monoclinic AlNbO$_4$, Hf$_{\mathrm{Al}}$, 1 in 6
functional: r2SCAN meta-GGA
total magnetization of the cell: 1 μB

Cs$_3$Ag$_2$Cl$_3$Br$_2$ [Fmmm], Te$_{\mathrm{Cl}}$ (next to 6 Cs), 1 in 9
functional: r2SCAN meta-GGA
total magnetization of the cell: 1 μB

GaS [R$\bar{3}$m], Co$_{\mathrm{S}}$, 1 in 14
functional: rVV10
total magnetization of the cell: 1 μB
largest single-site spin moment (m$_{max}$): 1.196 μB

MoSTe [P3m1], neutral H interstitial, 36-atom cell
functional: r2SCAN meta-GGA
total magnetization of the cell: 1 μB
largest single-site spin moment (m$_{max}$): 0.164 μB

BaLaNO [R3m], Sr substituting for La, 1 in 7
functional: r2SCAN meta-GGA
remark: doubtful
total magnetization of the cell: 1 μB

monoclinic Sr$_2$SiO$_4$, Rb$_{\mathrm{Sr}}$ (8-fold site), 1 in 8
functional: DFT (PBEsol)
total magnetization of the cell: 1 μB
largest single-site spin moment (m$_{max}$): 0.165 μB

K$_2$BaThS$_4$ [P2/m], neutral V$_{\mathrm{Ba}}$, 32-atom cell
functional: r²SCAN+rVV10
total magnetization of the cell: 2 μB
largest single-site spin moment (m$_{max}$): 0.290 μB

CdZn$_4$Se$_2$Te$_3$ [Cm], P$_{\mathrm{Te}}$ (next to 3 Cd and 1 Zn), 1 in 9
functional: DFT (PBEsol)
remark: doubtful: the moment doesn't fit the electron count, so bands are partly filled on this k-mesh
total magnetization of the cell: 0.505 μB
largest single-site spin moment (m$_{max}$): 0.085 μB

NiNbO$_4$ [I4$_1$md], neutral V$_{\mathrm{O}}$ (next to 1 Nb and 2 Ni), 36-atom cell
functional: optB88-vdW
total magnetization of the cell: 7.904 μB
largest single-site spin moment (m$_{max}$): 1.200 μB

CaAs$_2$ [Pnma], Si$_{\mathrm{As}}$ (7-fold site), 1 in 16
functional: DFT-LDA
remark: doubtful
total magnetization of the cell: 0.186 μB
largest single-site spin moment (m$_{max}$): 0.016 μB

Lu$_4$PtCd [F$\bar{4}$3m], neutral Cd$_{\mathrm{i}}$, 24-atom cell
functional: WC
total magnetization of the cell: 0.021 μB
largest single-site spin moment (m$_{max}$): 0.000 μB

CsRbTl$_2$I$_4$ [P2/m], Hg$_{\mathrm{Tl}}$ (site 1 of 2), 1 in 8
functional: BEEF-vdW
total magnetization of the cell: 1.002 μB
largest single-site spin moment (m$_{max}$): 0.313 μB

K$_2$FeO$_6$I [Fm$\bar{3}$m], neutral Fe$_{\mathrm{I}}$, 40-atom cell
functional: rMS-RPBEl
remark: not the ground state
total magnetization of the cell: 25 μB
largest single-site spin moment (m$_{max}$): 4.056 μB

8H-SiC [P63mc], In substituting for Si (site 3 of 4), 12.5% In
functional: r²SCAN+rVV10
remark: doubtful
total magnetization of the cell: 0.235 μB
largest single-site spin moment (m$_{max}$): 0.154 μB

MgPdF$_6$ [R$\bar{3}$], Na$_{\mathrm{Mg}}$, 1 in 4
functional: DFT-LDA
total magnetization of the cell: 0.961 μB
largest single-site spin moment (m$_{max}$): 0.125 μB

Ra$_2$FeTaO$_6$ [Fm$\bar{3}$m], neutral V$_{\mathrm{Ra}}$, 40-atom cell
functional: PBEsol+U
remark: not the ground state
total magnetization of the cell: 18.02 μB
largest single-site spin moment (m$_{max}$): 4.097 μB